{"formula": "amorphous In-Ga-Zn-O (In:Ga:Zn = 1:3:6)", "case": "O atom (of those within 4 Å) whose 1s level changes most at an O vacancy (charge 0)", "xc": "r2SCAN ΔSCF", "remark": "not checked against measurements; a learned potential made the glass; some sites may ionize in a larger cell; some sites include a lasting rearrangement of the glass", "mean O 1s binding energy of 33 sites minus that of all O atoms in the defect-free film [eV]": -0.02, "minimum ΔE_B(O 1s) over 33 sites, referenced to the mean for O in the defect-free film [eV]": -0.74, "highest O 1s core-level shift among 33 sites, relative to the mean O 1s binding energy of the defect-free film [eV]": 1.26, "1-standard-deviation spread of the O 1s XPS chemical shift over 33 sites [eV]": 0.40, "O 1s core-level shift (CLS) from the mean O 1s binding energy of the defect-free film, averaged over the 3 sites with 1 Ga and 2 Zn nearest neighbours [eV]": -0.01}
{"formula": "OH-terminated α-cristobalite SiO2(101) with 4.9 single Si-OH groups per nm²", "case": "band of the O-H stretch of hydrogen-bonded OH bonded to Si (mixed with the antisymmetric C-H stretch of CH3 bonded to N; C-H stretch of CH3 bonded to N; the lower in wavenumber of 2 such; one mode per cell) at the reacting site after the step O-H* + Mo(NMe2)4 → O-Mo(NMe2)3* + HNMe2, A_cell = 1.6 nm²", "xc": "r2SCAN+rVV10", "remark": "not checked against measurements; the product may have lower forms", "infrared intensity I_⊥ (per cell, field perpendicular to the surface plane) [km/mol]": 360}
{"formula": "amorphous In-Ga-Zn-O (In:Ga:Zn = 3:1:1)", "case": "Ga atom (with a share of the trapped electrons; neighbours O at 1.88, 1.90 and 1.96 Å; nearest metal In at 2.71 Å; 1.75 Å from the defect) at an O vacancy with one H 2.7 Å away (charge -1; as H on metal; the missing O was bonded to 2 In and 1 Ga; the metals nearest to the vacant site are In at 1.5 Å, Ga at 1.7 Å, In at 2.9 Å, Zn at 3.2 Å and In at 3.3 Å)", "xc": "DFT-r2SCAN", "remark": "not checked against measurements; a learned potential made the glass; metals trap two of the electrons, and in HSE06 such forms are almost never as stable as charge +1; includes a lasting rearrangement of the glass; without the cell's charged background, about 0.2 eV higher per unit of positive charge; with the core hole its sign may differ", "initial-state Ga 1s core-level binding energy shift relative to the Ga average in the defect-free film [eV]": 0.34, "initial-state gallium 1s core-electron binding energy minus that of the same atom without the defect [eV]": 0.16}
{"formula": "theta-Al2O3", "case": "Si-Mg pair (Si_Al–Mg_Al), lowest-energy structure taken separately for each charge", "xc": "HSEsol", "remark": "not checked against measurements", "(+1/0) CTL above the VBM [eV]": 0.10, "pressure coefficient of the (+1/0) charge transition level with respect to the valence band edge [meV/GPa]": -6, "pressure coefficient of E_C − ε(+1/0) [meV/GPa]": 51}
{"formula": "H-terminated Si(111) (one H per surface Si atom)", "case": "ordered monolayer of the alkene C8H3F5 (Si-H* + R-CH=CH2 → Si-CH2CH2R*, R = pentafluorophenyl), 2.61 molecules per square nanometre, with 1 in the computational cell", "xc": "r2SCAN+rVV10 on rev-vdW-DF2 geometries", "remark": "this kind of calculation missed its lab check; such changes were mostly too negative", "surface-dipole contribution to the work function change on coating (vacuum-level step, no band bending) [eV]": 0.86}
{"formula": "elementary step CH3C(O)O* + O* → CH2C(O)O* + OH* on Rh(100)", "xc": "rev-vdW-DF2", "carbon-hydrogen distance in the activated complex (bond being broken) [angstrom]": 1.47, "H-O bond length in the transition state (forming bond) [angstrom]": 1.18, "rigid-slab imaginary frequency at the first-order saddle point, given as a positive number [cm^-1]": 1185, "q_Bader(ads) at the TS [e]": -1.33, "ZPE correction to the forward barrier [eV]": -0.13}
{"formula": "the gas-phase ligand exchange TiI4 + GeH4 → TiHI3 + GeH3I", "xc": "ωB97M-V//ωB97X-D3(BJ)", "transmission coefficient κ (Eckart tunneling, highest TS, 100 °C)": 1, "transmission coefficient κ (Eckart tunneling, highest TS, 200 °C)": 1, "transmission coefficient κ (Eckart tunneling, highest TS, 300 °C)": 1, "transmission coefficient κ (Eckart tunneling, highest TS, 400 °C)": 1}
{"formula": "AlN in the flat-layer P6_3/mmc-type hexagonal structure (planarity imposed), with Mg on 8.33% and V on 4.17% of cation sites", "case": "fully relaxed, single Al42Mg4V2N48 SQS", "xc": "HSE06 on r2SCAN+rVV10 geometries", "remark": "this method missed its lab check", "computed energy band gap (counting any defect levels) [eV]": 1.46}
{"formula": "single molybdenum adatom at a close-packed step of Au(100)", "xc": "transition-state theory on r2SCAN+rVV10", "remark": "this method missed its lab check on barriers; the adatom is metastable, as it's lower once it enters or rearranges the surface", "ledge-diffusion hop rate per path along the step bottom at 25 °C [s⁻¹]": 74000, "ledge-diffusion hop rate per path along the step bottom at 100 °C [s⁻¹]": 2.6e+06, "ledge-diffusion hop rate per path along the step bottom at 250 °C [s⁻¹]": 1.5e+08, "ledge-diffusion hop rate per path along the step bottom at 400 °C [s⁻¹]": 1.4e+09}
{"formula": "gaseous MoCl5(OSiMe3)", "case": "name: pentachloro(trimethylsiloxo)molybdenum", "xc": "G0W0@ωB97X-D3(BJ)//ωB97X-D3(BJ)", "remark": "not checked against measurements", "BE of occupied level 13 (levels counted from the highest, degeneracies grouped) [eV]": 14.9, "BE of occupied level 14 (levels counted from the highest, degeneracies grouped) [eV]": 15.4, "BE of occupied level 15 (levels counted from the highest, degeneracies grouped) [eV]": 15.5, "BE of occupied level 16 (levels counted from the highest, degeneracies grouped) [eV]": 18.2, "BE of occupied level 17 (levels counted from the highest, degeneracies grouped) [eV]": 22.8, "BE of occupied level 18 (levels counted from the highest, degeneracies grouped) [eV]": 23.7}
{"formula": "an SnS-type monolayer of Ge2SSe (Ge and S above, Ge and Se below)", "case": "in a form that is relaxed from a start with the two planes slid opposite ways, and the metals close together between the chalcogens, on the polar form's lattice", "xc": "DFT-PBEsol", "remark": "not checked against measurements", "total energy minus that of the polar form [meV per 4-atom cell]": 68.74}
{"formula": "amorphous In-Ga mixed oxide with a molar In-to-Ga ratio of 1:1", "case": "In atom (bonded to 5 O; 3.58 Å from the defect) at an O vacancy holding two H (charge +2; as one H on metal and a hydroxyl; the missing O was bonded to 3 Ga; nearest metals Ga at 1.9 Å, Ga at 2.0 Å, Ga at 2.4 Å, In at 3.3 Å and Ga at 3.3 Å)", "xc": "LAK on r2SCAN geometries", "remark": "such values missed their lab check, which had only other elements; a learned potential made the glass; the sign means little, as η is near 1", "¹¹⁵In nuclear quadrupole coupling constant (C_Q) [MHz]": -361}